Calculated properties

## monoclinic ZrO$_{2}$ [No. 14], N replacing O paired with N replacing O, charge -1, spin 1/2, on the O site with 4 Zr at a mean 2.21 Å and the O site with 4 Zr at a mean 2.21 Å, about Ci symmetry, nucleus: O with 3 Zr at 2.05 to 2.17 Å, 3.01 Å from the atom with the most spin, mean of 2 alike
HSE06 hybrid DFT results
remark: this charge is never the stable one
smallest-magnitude principal value of the ¹⁷O hyperfine tensor: -0.02 MHz
¹⁷O A-tensor eigenvalue of intermediate magnitude: 0.07 MHz
¹⁷O A-tensor eigenvalue of largest magnitude: -5.53 MHz
core-polarisation term of the isotropic ¹⁷O HFCC: 1.41 MHz